bare wurtzite ZnO(10-10), surface Zn atom (bonded to 3 O, and to O of the adsorbate; 0.1 Å above the adsorbate-free surface's top heavy atom) beside reacted MoO2Cl2 (split into ClMoO2 (on O and Zn) and Cl (on Zn)), coverage 0.75 per nm² / HSE06 ΔSCF on r2SCAN+rVV10 geometries (remark: its lab check passed, but had no case like this; its calibration, in a metal, may not carry over; other products may be lower) / BE(Zn 2p3/2) relative to E_vac of the surface prior to adsorption (single-line experimental calibration) 1026.58 eV